First-principles data

a-S-Sb-Se-Ge (22 at.% Sb, 13 at.% Se and 12 at.% Ge, balance S) | r2SCAN+rVV10 (remark: a learned potential made the glass) | Born effective charge averaged over Ge atoms 2.65 e | Born effective charge averaged over S atoms -1.56 e | Born effective charge averaged over Sb atoms 2.97 e | Born effective charge averaged over Se atoms -1.20 e
amorphous titanium aluminum oxide (Al/(Ti+Al) = 0.47) | r2SCAN+rVV10 (remark: a learned potential made the glass) | Born effective charge averaged over Al atoms 3.16 e | Born effective charge averaged over O atoms -2.27 e | Born effective charge averaged over Ti atoms 4.72 e
a-ITO (In:Sn = 83:17) | r2SCAN+rVV10 (remark: a learned potential made the glass) | Born effective charge averaged over In atoms 3.29 e | Born effective charge averaged over O atoms -2.16 e | Born effective charge averaged over Sn atoms 4.06 e
a-SiZrAlON (21.5 at.% Si, 10 at.% Zr, 8.4 at.% Al, 29.5 at.% O and 30.7 at.% N) | r2SCAN+rVV10 (remark: a learned potential made the glass) | Born effective charge averaged over Al atoms 2.86 e | Born effective charge averaged over N atoms -2.53 e | Born effective charge averaged over O atoms -2.19 e | Born effective charge averaged over Si atoms 3.32 e | Born effective charge averaged over Zr atoms 4.67 e
a-Se-As (39 at.% As, balance Se) | r2SCAN+rVV10 (remark: a learned potential made the glass) | Born effective charge averaged over As atoms 1.70 e | Born effective charge averaged over Se atoms -1.10 e
a-SiMgYBON (24.1 at.% Si, 6.6 at.% Mg, 4.3 at.% Y, 3.9 at.% B, 48.8 at.% O and 12.2 at.% N) | r2SCAN+rVV10 (remark: a learned potential made the glass) | Born effective charge averaged over B atoms 2.02 e | Born effective charge averaged over Mg atoms 2.10 e | Born effective charge averaged over N atoms -2.08 e | Born effective charge averaged over O atoms -1.80 e | Born effective charge averaged over Si atoms 3.16 e | Born effective charge averaged over Y atoms 3.61 e
a-S-P-Sb (13 at.% P and 8 at.% Sb, balance S) | r2SCAN+rVV10 (remark: a learned potential made the glass) | Born effective charge averaged over P atoms 2.40 e | Born effective charge averaged over S atoms -0.71 e | Born effective charge averaged over Sb atoms 3.15 e
amorphous zinc germanium tungsten aluminum oxide (Ge/(Zn+Ge+W+Al) = 0.28, W/(Zn+Ge+W+Al) = 0.17, Al/(Zn+Ge+W+Al) = 0.05) | r2SCAN+rVV10 (remark: a learned potential made the glass) | Born effective charge averaged over Al atoms 3.05 e | Born effective charge averaged over Ge atoms 3.42 e | Born effective charge averaged over O atoms -1.85 e | Born effective charge averaged over W atoms 4.82 e | Born effective charge averaged over Zn atoms 2.23 e
amorphous Ta78Nb12Hf10 oxide | r2SCAN+rVV10 (remark: a learned potential made the glass) | Born effective charge averaged over Hf atoms 5.55 e | Born effective charge averaged over Nb atoms 5.69 e | Born effective charge averaged over O atoms -2.47 e | Born effective charge averaged over Ta atoms 6.18 e
a-SiZrMgON (25.6 at.% Si, 7.4 at.% Zr, 5.8 at.% Mg, 39.8 at.% O and 21.4 at.% N) | r2SCAN+rVV10 (remark: a learned potential made the glass) | Born effective charge averaged over Mg atoms 2.14 e | Born effective charge averaged over N atoms -2.38 e | Born effective charge averaged over O atoms -2.02 e | Born effective charge averaged over Si atoms 3.33 e | Born effective charge averaged over Zr atoms 4.53 e
amorphous boron calcium oxide (Ca/(B+Ca) = 0.33) | r2SCAN+rVV10 (remark: a learned potential made the glass) | Born effective charge averaged over B atoms 2.20 e | Born effective charge averaged over Ca atoms 2.39 e | Born effective charge averaged over O atoms -1.69 e
amorphous La71Zr29 oxide | r2SCAN+rVV10 (remark: a learned potential made the glass) | Born effective charge averaged over La atoms 4.13 e | Born effective charge averaged over O atoms -2.63 e | Born effective charge averaged over Zr atoms 4.81 e
amorphous hafnium lanthanum silicon aluminum oxide (La/(Hf+La+Si+Al) = 0.3, Si/(Hf+La+Si+Al) = 0.22, Al/(Hf+La+Si+Al) = 0.16) | r2SCAN+rVV10 (remark: a learned potential made the glass) | Born effective charge averaged over Al atoms 2.84 e | Born effective charge averaged over Hf atoms 4.70 e | Born effective charge averaged over La atoms 4.09 e | Born effective charge averaged over O atoms -2.21 e | Born effective charge averaged over Si atoms 3.33 e
a-HfAlON (30.3 at.% Hf, 5.3 at.% Al, 56 at.% O and 8.4 at.% N) | r2SCAN+rVV10 (remark: a learned potential made the glass) | Born effective charge averaged over Al atoms 3.00 e | Born effective charge averaged over Hf atoms 4.87 e | Born effective charge averaged over N atoms -3.03 e | Born effective charge averaged over O atoms -2.47 e
a-ITZO (Zn:In:Sn = 55:37:8) | r2SCAN+rVV10 (remark: a learned potential made the glass) | Born effective charge averaged over In atoms 3.19 e | Born effective charge averaged over O atoms -2.10 e | Born effective charge averaged over Sn atoms 3.86 e | Born effective charge averaged over Zn atoms 2.12 e
a-Hf-Si-O (cation ratio Hf:Si = 70:30) | r2SCAN+rVV10 (remark: a learned potential made the glass) | Born effective charge averaged over Hf atoms 4.83 e | Born effective charge averaged over O atoms -2.22 e | Born effective charge averaged over Si atoms 3.54 e